DFT results

Calculations on N trapped at a vacancy of Ti in TiB2 [P6/mmm] (N next to 2 B) with r²SCAN yield a lowest of the three local vibrational mode energies of N (host atoms fixed) of 38 meV, an energy quantum of the second-highest of the three localised nitrogen vibrations with the host held fixed of 51 meV and an energy of the highest of the three local vibrational modes of N in a frozen host lattice of 97 meV.

Calculations on N bound to the Ta vacancy in Ta2AlC [P6_3/mmc] (N with 3 Al and 1 Ta neighbors) with r²SCAN yield a lowest of the three local vibrational mode energies of N (host atoms fixed) of 60 meV, an energy quantum of the second-highest of the three localised nitrogen vibrations with the host held fixed of 83 meV and an energy of the highest of the three local vibrational modes of N in a frozen host lattice of 83 meV.

Calculations on interstitial N diffusion in tantalum hemicarbide (Ta2C) [P-3m1] (highest-energy transition state of (001) in-plane migration, N neighboring 3 Ta) with r²SCAN yield a ħω of N (softer of two modes perpendicular to the path, fixed host) of 98 meV and an energy ħω of the higher of the two N modes transverse to the diffusion path (frozen lattice) of 101 meV.